PBEsol ΔSCF on r2SCAN+rVV10 geometries predicts that a surface Zn atom (bonded to 3 O, and to Cl of the adsorbate; 1.5 Å below the adsorbate-free surface's top heavy atom; one of 2 alike) beside reacted SiMe3Cl (split into C3H9Si (on O) and Cl (on Zn)) on pristine surface of amorphous InGaZnO4 (at a coverage of 0.86/nm²) (remark: its lab check passed, but had no case like this; one small patch, and a learned potential made the glass; other products may be lower) has a core-level Zn 2p3/2 binding-energy shift (relative to the substrate's own line) of 0.33 eV.